{"compound": "O vacancy near the a-Al2O3/monolayer-WSe2 interface", "system": "5.5 Å into the amorphous Al2O3 from interface 2, at a site bonded to 3 Al", "method": "r2SCAN+rVV10", "remark": "one site in one model; includes a wider rearrangement of the stack; an unsure charge correction; a lower structure may be missing; the same calculation in HSE06 missed its lab check", "thermodynamic charge transition level ε(+2/0) relative to the valence band maximum of monolayer WSe2 [eV]": 1.19}
{"compound": "an O vacancy near the interface of amorphous HfO2 on monolayer WSe2", "system": "3.2 Å into the amorphous HfO2 from interface 1, at a site bonded to 3 Hf", "method": "r2SCAN+rVV10", "remark": "one site in one model; one charge is only metastable; the defect moves or rebonds away from this site; the same calculation in HSE06 missed its lab check", "thermodynamic charge transition level ε(+1/0) relative to the valence band maximum of monolayer WSe2 [eV]": 1.43}